substrate-free single-layer h-BN, one impact of a neutral 25 eV Xe atom, incident along the normal, aimed at a point 0.1 Å from the highest B atom, on a line that passes 0.10 Å from B at the top and 1.38 Å from N at the top, slab at 0 K
functional: r2SCAN molecular dynamics
remark: not checked against measurements; one trajectory, not a mean
number of the slab's bonds left broken: 0.00

clean Cu(111) dosed with 9.1 Cl atoms per nm², one impact of a neutral 15 eV Ar atom, incident along the normal, aimed at a point 0.1 Å from the highest atom, which is Cl, on a line that passes 0.11 Å from Cl 1.6 Å above the top and 1.10 Å from Cu 0.4 Å below the top, slab at 0 K
functional: r2SCAN molecular dynamics
remark: not checked against measurements; the adsorbed layer starts crowded, so much of this may come from its strain's release; one trajectory, not a mean
number of the slab's bonds left broken: 0.00